r2SCAN+rVV10 predicts that the reaction [C3H8N]* + HfCl4 → Cl* + [C3H8N]HfCl3* at a full inhibitor layer of trimethylamine (bound by NMe3 → C3H8N* + ½ H2; 3.2 per nm²) on bare ruthenium(0001) (in-plane cell area 1.57 nm²) has a reacting Hf···N separation at the transition state of 2.26 Å, a reacting Hf···Cl separation at the transition state of 3.05 Å and a reacting Cl···Ru separation at the transition state of 3.11 Å.